elementary step CHCC(C)CHCHC* + * → CCHCHC(C)CC* + H* on Ir(211) by rev-vdW-DF2 (remark: this method missed its lab check) → reaction barrier measured from the adsorbed reactant 0.92 eV
the reaction SiH2CH2CHCH2* → CH2CHCH2* + SiH2* on Ni/Si-terminated NiSi(111) by rev-vdW-DF2 (remark: this method missed its lab check) → reaction barrier measured from the adsorbed reactant 0.91 eV
surface reaction HCOOH_ads → HCO_ads + OH_ads on Mo(110) with a F precoverage of 7.1 × 10¹⁴ atoms/cm², 1.12 nm² cell by r2SCAN+rVV10//rev-vdW-DF2 (remark: the same calculation in rev-vdW-DF2 missed its lab check on clean surfaces' barriers; the layer rearranges into a higher form than its reference, and a lower one may exist; the barrier may be too high, as the path starts above the reactants' lowest state) → reaction barrier measured from the adsorbed reactant 0.61 eV, reverse E$_a$ relative to isolated adsorbed products 1.80 eV
CH$_3$N* → CH$_2$N* + H* on the Si-terminated CoSi$_2$(111) surface by r2SCAN+rVV10//rev-vdW-DF2 (remark: the same calculation in rev-vdW-DF2 missed its lab check) → reaction barrier measured from the adsorbed reactant 0.65 eV
the reaction CHCCHCHCCH* → CHCCHCHCC* + H* on Ru(10-11) by r2SCAN+rVV10//rev-vdW-DF2 (remark: the same calculation in rev-vdW-DF2 missed its lab check) → reaction barrier measured from the adsorbed reactant 0.64 eV, E$_a$,app (from the gas-phase reactant) -6.85 eV
elementary step AlH$_2$(acac)* → AlH$_2$* + acac* over the Cu(111) slab, acac: acetylacetonate by optB88-vdW//rev-vdW-DF2 (remark: the same calculation in rev-vdW-DF2 missed its lab check; only an estimate, as no saddle converged; further bonds break past the saddle) → reaction barrier measured from the adsorbed reactant 1.95 eV, E$_a$,app (from the gas-phase reactant) 0.58 eV
AlH(CH$_3$)* → Al(CH$_3$)* + H* on the Al-terminated Al$_3$Ti(110) surface by rev-vdW-DF2 (remark: this method missed its lab check) → reaction barrier measured from the adsorbed reactant 0.29 eV
RuH$_2$(PF$_3$)* → RuH(PF$_3$)* + H* on the Al-terminated RuAl(100) surface by optB88-vdW//rev-vdW-DF2 (remark: the same calculation in rev-vdW-DF2 missed its lab check) → reaction barrier measured from the adsorbed reactant 1.05 eV
hydrogen transfer from adsorbed SiH$_3$N(CH$_3$)$_2$ to the Si-terminated TiSi(210) surface (b < c < a setting) to form adsorbed SiH$_2$N(CH$_3$)$_2$ by r2SCAN+rVV10//rev-vdW-DF2 (remark: the same calculation in rev-vdW-DF2 missed its lab check) → reaction barrier measured from the adsorbed reactant 0.11 eV, E$_a$,app (from the gas-phase reactant) -1.61 eV
AlHF$_2$* → AlF$_2$* + H* on the Al-terminated Al$_3$Ta(110) surface by rev-vdW-DF2 (remark: this method missed its lab check; the top lies below the separated reactants or products) → reaction barrier measured from the adsorbed reactant 0.59 eV, E$_a$,app (from the gas-phase reactant) -1.50 eV
dissociation of adsorbed SiCl$_3$ into adsorbed SiCl$_2$ and Cl on Si/Ti-terminated C54 TiSi$_2$(131) (a < b < c setting) by rev-vdW-DF2 (remark: this method missed its lab check) → reaction barrier measured from the adsorbed reactant 0.05 eV
reaction Ti(CH3CH(CH3)O)2* → Ti(CH3CH(CH3)O)(CH3C(CH3)O)* + H* on Al-terminated γ-TiAl(110) by r2SCAN+rVV10//rev-vdW-DF2 (remark: the same calculation in rev-vdW-DF2 missed its lab check; the energy of spin polarization is rev-vdW-DF2's; the barrier may be too low, as DFT didn't follow the whole path; the slab's lower magnetic state isn't used) → reaction barrier measured from the adsorbed reactant 0.91 eV
CH$_3$C(CH$_3$)NH* → CH$_3$C(CH$_3$)N* + H* on the Si-terminated Mo$_3$Si(110) surface by r2SCAN+rVV10//rev-vdW-DF2 (remark: the same calculation in rev-vdW-DF2 missed its lab check) → reaction barrier measured from the adsorbed reactant 1.18 eV, E$_a$,app (from the gas-phase reactant) -0.26 eV
the reaction cyclo[C(CHCH2)CHCHCHCH]* → cyclo[C(CCH2)CHCHCHCH]* + H* on Ni-terminated δ-Ni2Si(100) (axes b < a < c) by r2SCAN+rVV10//rev-vdW-DF2 (remark: the same calculation in rev-vdW-DF2 missed its lab check) → reaction barrier measured from the adsorbed reactant 1.10 eV
reaction Rh(acac)(CO)2* → Rh(CH3C(O)CHC(CH2)O)(CO)2* + H* on Rh(111) precovered with 10.2 Si per nm², 1.57 nm² cell, acac: acetylacetonate by optB88-vdW//rev-vdW-DF2 (remark: the same calculation in rev-vdW-DF2 missed its lab check on clean surfaces' barriers) → reaction barrier measured from the adsorbed reactant 1.07 eV, E$_a$,app (from the gas-phase reactant) -1.96 eV
reaction Pt(cod)* → Pt* + cod* on Si-terminated PtSi(011) (axes b < a < c), cod: 1,5-cyclooctadiene by optB88-vdW//rev-vdW-DF2 (remark: the same calculation in rev-vdW-DF2 missed its lab check; the saddle has no imaginary mode on a rigid slab) → reaction barrier measured from the adsorbed reactant 1.74 eV
F loss from SiF$_3$CH$_3$* to give SiF$_2$CH$_3$* and F* on the Si-terminated (112) facet of tetragonal-phase MoSi$_2$ already covered by 14.5 F adatoms per nm², 1.24 nm² cell by RPBE//rev-vdW-DF2 (remark: the surface itself rearranges; the layer rearranges into a lower form than its reference; an adsorbed state may be short-lived; the layer has a lower arrangement that the search missed; counts from the reactant's rearranged layer; the top may be too high, as its layer is in a higher form than the reactant's; may include a further rebuilding of the surface; the reactant is unbound in this method, so this means little) → reaction barrier measured from the adsorbed reactant 3.08 eV
CHC* → C2* + H* on the Si-terminated NbSi$_2$(10$\bar{1}$2) surface by rev-vdW-DF2 (remark: this method missed its lab check) → reaction barrier measured from the adsorbed reactant 1.63 eV
reaction cyclo[CCHCHCHCH]* → CHCHCHCHC* on Al/Rh-terminated RhAl(110) by r2SCAN+rVV10//rev-vdW-DF2 (remark: the same calculation in rev-vdW-DF2 missed its lab check; the saddle has no imaginary mode on a rigid slab) → reaction barrier measured from the adsorbed reactant 1.10 eV
SiBr_ads → Br_ads + Si_ads on the (110) surface of tungsten by rev-vdW-DF2 (remark: this method missed its lab check; the saddle is mainly another motion than the bond's breaking) → reaction barrier measured from the adsorbed reactant 0.28 eV
RhH(PF$_3$)$_3$* → RhH(PF$_3$)$_2$* + PF$_3$* reaction on silicon-terminated MnP-type RhSi(011) (axes b < a < c) by RPBE//rev-vdW-DF2 → reaction barrier measured from the adsorbed reactant 0.47 eV
TaF$_2$* dissociation to TaF* + F* over ε-TaN(10$\bar{1}$1) with N termination by r2SCAN+rVV10//rev-vdW-DF2 (remark: the same calculation in rev-vdW-DF2 missed its lab check) → reaction barrier measured from the adsorbed reactant 0.66 eV
reaction AlH(N(CH3)3)* → AlH* + N(CH3)3* on Al-terminated θ-CuAl2(001) by r2SCAN+rVV10//rev-vdW-DF2 (remark: the same calculation in rev-vdW-DF2 missed its lab check) → reaction barrier measured from the adsorbed reactant 0.67 eV
reaction MoCpN* → MoN* + (Cp)* on Mo/N-terminated β-Mo2N(001) by optB88-vdW//rev-vdW-DF2 (remark: the same calculation in rev-vdW-DF2 missed its lab check; DFT didn't follow the whole path) → reaction barrier measured from the adsorbed reactant 0.90 eV
loss of hydrogen to the surface, cyclo[CH$_2$CH$_2$CH$_2$CH$_2$CH]* → cyclo[CH$_2$CH$_2$CH$_2$CHCH]* + H*, on Ru/Si-terminated CsCl-type RuSi(110) by rev-vdW-DF2 (remark: this method missed its lab check) → reaction barrier measured from the adsorbed reactant 0.57 eV
the reaction Al(N(CH3)2)3I* → Al(N(CH3)2)3* + I* on Al/Sc-terminated Al3Sc(111) by r2SCAN+rVV10//rev-vdW-DF2 (remark: the same calculation in rev-vdW-DF2 missed its lab check) → reaction barrier measured from the adsorbed reactant 0.38 eV
dissociation of H from adsorbed SiHOC(CH$_3$)(CHC(CH$_3$)(O)), leaving SiOC(CH$_3$)(CHC(CH$_3$)(O))* with H* also adsorbed, on the Si-terminated (111) facet of NiSi$_2$ by RPBE//rev-vdW-DF2 → reaction barrier measured from the adsorbed reactant 0.71 eV
reaction Ti(N(CH3)2)(NH3)(Cp)* → Ti(HN(CH3)2)(NH2)(Cp)* on N/Ti-terminated TiN(100) by RPBE//rev-vdW-DF2 (remark: further bonds break past the saddle) → reaction barrier measured from the adsorbed reactant 1.07 eV